Computed values

Formula, Symmetry, Case, Functional, Remark, Result
4H-SiC, P6_3mc, "Va_Si–Cl_C complex, on the hexagonal site of C and the quasi-cubic site of Si, net spin 2 μB at charge +1 and 1 μB at charge 0", DD-r²SCAN, the spin is unsure; such values missed their lab check, "Eem^vert (e⁻ capture, initial q = +1) 1.49 eV; vertical electron photoionization energy of the defect in charge state 0 2.19 eV; photon energy of vertical emission on hole capture at charge 0, if radiative 1.31 eV; vertical photoionization energy for hole emission from charge state +1 2.01 eV"
ordered Hf0.5Zr0.5O2, Pc, "point defect Au_Hf, net spin 1 μB at charge -4 and 0 μB at charge -5, in a metastable form at charge -4", HISS, one charge is never the lowest (negative U); it has rearranged away from the named sites; an unsure charge correction; the host also self-traps holes; such values missed their lab check, "photon energy of vertical emission on hole capture at charge -5, if radiative 3.27 eV; vertical photoionization energy for hole emission from charge state -4 5.58 eV"